First-principles data

When the etch step (*O)2SiF2 + HCl(g) → (*O)SiClF2 + *OH (HCl breaking the Si-O back bond; once the site has reacted with 1 HF) on amorphous SiO2 with a free OH density of 1.4 nm⁻² (cleavage of the 1.60 Å bond of the Si initially coordinated by F at 1.58 and 1.58 Å and O at 1.59 and 1.60 Å, cell area 1.45 nm²) is calculated with transition-state theory on HSE06-D3(BJ)//r2SCAN+rVV10 with a CCSD(T) cluster correction (remark: r2SCAN+rVV10 missed its lab check on barriers; one patch of a glass that a learned potential made; one site of one small amorphous model; the surface is metastable, as it has a lower form), the log base 10 of the number of barrier crossings per second per open site from the gas at 25 °C and 1 Torr is -16.3, the log base 10 of the number of barrier crossings per second per open site from the gas at 250 °C and 1 Torr is -8.3, the log base 10 of the number of barrier crossings per second per open site from the gas at 600 °C and 1 Torr is -4.0, the log10 of the rate constant in s⁻¹ for reaction from the adsorbed state at 25 °C is -12.0, the log10 of the rate constant in s⁻¹ for reaction from the adsorbed state at 250 °C is -2.0 and the log10 of the rate constant in s⁻¹ for reaction from the adsorbed state at 600 °C is 3.3. We ran PBEsol on r2SCAN+rVV10 geometries on a Wulff-shaped particle of cubic (Fm-3m) HfO2 (bare, from bulk and surface energies alone) (remark: the same calculation in r2SCAN+rVV10 missed its lab check; rests on films that keep their phase only while their symmetry is held; rough under about 2 nm) and found that its equivalent sphere diameter below which it is more stable than the monoclinic (P21/c) phase (at that phase's density) is 1.9 nm.